DFT results

Q: What does vdW-DF-C09 give for LaMg4Ge3 (#123)?
A: The calculated bandgap energy is 0.0 eV.

Task: estimate the MACE-MPA-0+D3(BJ) (machine-learned potential) result for ScYLa2O6 (#14) (+0.8% biaxial strain in the (001) plane).
Answer: volume per atom 14 Å^3/atom

Task: estimate the r2SCAN+SOC result for CuCo5MoTa (#123).
Answer: net spin moment 0.1 μ_B/atom

Task: estimate the rev-vdW-DF2 result for Mn2TiSe6 (#164).
Answer: volume per atom 20 Å^3/atom

Task: estimate the HSE06 result for IrTi5 (#65) (remark: doubtful: it includes the strain energy of another functional's geometry).
Answer: E_f -0.4 eV per atom

Q: What does HSE06 give for V5MnOs4 (P4/mmm)?
A: The near-Fermi-level density of states (DOS, window half-width ≈ 0.2 eV) is 0.917 states/eV per atom.

Task: estimate the PBEsol result for Pb3NiBa (#107) (on the lattice of BaNiSn3).
Answer: calculated bandgap energy 0.0 eV

Task: estimate the MACE-MPA-0 (machine-learned potential) result for B20 CrSi (-1.5% uniaxial strain along [110]).
Answer: energy difference ΔE with respect to the unstrained lattice 2.288 meV atom⁻¹ and uniaxial stress σ (positive in tension) -3.837 GPa

Task: estimate the HSE06+D3 result for C10H5Cl2NO2 (#2) (at 2 GPa) (remark: doubtful: two programs disagree under rVV10).
Answer: reciprocal of the direction-averaged inverse hole effective mass 4.777 m0

Task: estimate the r2SCAN result for MoV2O8 (#35) (+1.5% uniaxial strain along [100], other dimensions held).
Answer: average nearest-neighbor distance ⟨dNN⟩ 1.736 Å, distance from molybdenum to the closest atom in its first coordination shell 1.703 Å and d_max from Mo to its first coordination shell 1.906 Å

Q: What does MACE-MPA-0 (machine-learned potential) give for SnPb4Se2Te3 (#160)?
A: The Voigt–Reuss–Hill shear modulus is 20.57 GPa, the aggregate Young's modulus Y (VRH) is 52.62 GPa, the elastic tensor component C11 is 65.83 GPa, the elastic tensor component C12 is 22.60 GPa, the elastic tensor component C13 is 30.86 GPa and the elastic tensor component C33 is 56.74 GPa.

Task: estimate the PBEsol result for Nb2Sn2O7 (#12).
Answer: reciprocal of the direction-averaged inverse hole effective mass 0.685 m0

Q: What does LDA give for W2Co3Ag3 (Amm2)?
A: The calculated bandgap energy is 0.0 eV.

Q: What does HSE06 give for BiIn2Cu2Co2Sb (#1)?
A: The calculated bandgap energy is 0.0 eV.

Task: estimate the r2SCAN+D3(BJ) result for MoWAs2Br2 (#156) (+2% biaxial strain in the (0001) plane).
Answer: calculated direct band gap 0.880 eV

Q: What does vdW-DF-cx give for MnPt2Fe (#47) (remark: not the ground state)?
A: The net spin moment is 1.9 μ_B/atom.

Q: What does rVV10 give for C8H5ClAs4 (#2)?
A: The E_f is 0.3 eV per atom.

Q: What does MACE-MPA-0 (machine-learned potential) give for Zn3Ca2S3Te2 (#160)?
A: The E_f is -1.1 eV per atom.

Q: What does r2SCAN+rVV10 give for Ti6O (#162)?
A: The calculated bandgap energy is 0.0 eV.

Q: What does MACE-MPA-0 (machine-learned potential) give for AlGa3N2As2 (#156)?
A: The E_f is -0.3 eV per atom.

Task: estimate the r2SCAN result for NiHfGe (#11).
Answer: ΔE (vs. Pnma phase) 4.77 meV atom⁻¹

Task: estimate the PBEsol result for Ni9Co2Pt (#123) (at 4 GPa).
Answer: incompressibility 255 GPa

Task: estimate the MS-PBEl result for Mg6W (#225).
Answer: volume per atom 22 Å^3/atom

Q: What does r2SCAN give for Ni12Pd3Mn (#123)?
A: The unit cell dimension a is 3.590 Å, the cell length c is 14.42 Å, the volumetric mass density is 9.639 g cm⁻³ and the average nearest-neighbor distance ⟨dNN⟩ is 2.527 Å.